{"compound": "In₃K₃O₈Os", "space_group": "R-3m", "method": "r2SCAN", "formation energy [eV per atom]": -1.7}
{"compound": "Au₅La₂Sn₃", "space_group": "C2/c", "method": "r2SCAN", "formation energy [eV per atom]": -0.6}
{"compound": "B₂NbRu₅Y₂", "space_group": "P4/mbm", "method": "r2SCAN", "formation energy [eV per atom]": -0.5}
{"compound": "FeO₆OsRb", "space_group": "P312", "method": "r²SCAN+U", "formation energy [eV per atom]": -1.4}
{"compound": "NbZn₁₂", "space_group": "I4/mmm", "method": "r2SCAN", "formation energy [eV per atom]": 0.0}
{"compound": "HgSnBi2", "space_group": "P4/mmm", "method": "r²SCAN+rVV10", "formation energy [eV per atom]": 0.2}
{"compound": "TlMnPuS3", "space_group": "P21/m", "method": "r²SCAN+rVV10", "formation energy [eV per atom]": -1.3}
{"compound": "AlGeMnO₅", "space_group": "Pnnm", "method": "r²SCAN+U", "formation energy [eV per atom]": -2.4}